Simulation summary

Zr4BN (I-4m2) by r2SCAN => G-modulus 82 GPa, Young's modulus 204 GPa